DFT results

With optPBE-vdW, we obtain for SrCuO2 in Cmcm (-2% biaxial strain in the (010) plane) (remark: doubtful: a missing or small moment may come from starting with too little spin, or none) a density of states within about 0.2 eV of the Fermi level of 0.186 states/eV per atom.

Calculations on KLi2Sb in Fm-3m with HSE yield a computed smallest direct gap of 2.386 eV, a hole mass (harmonic mean over directions) of 0.250 m_e, a shear modulus (Hill average) of 13.23 GPa, a Young's modulus (Hill average) of 34.06 GPa, an elastic constant C11 of 59.94 GPa and an elastic constant C12 of 9.97 GPa.